Simulation summary

Task: estimate the RPA, on RPBE's structures result for the (111) surface of BeAlB (space group F-43m) (sites: 1).
Answer: ΔE_ads of CH3 at the RPA level -0.29 eV

Task: estimate the RPA, on RPBE's structures result for the (110) surface of Co2FeAl (space group Fm-3m) (sites: 1).
Answer: ΔE_ads of CH3 at the RPA level 0.20 eV

Task: estimate the RPA, on RPBE's structures result for the (010) surface plane of orthorhombic CaNiSc (space group Cmcm, orthorhombic) (sites: 1).
Answer: ΔE_ads of CH3 at the RPA level 0.19 eV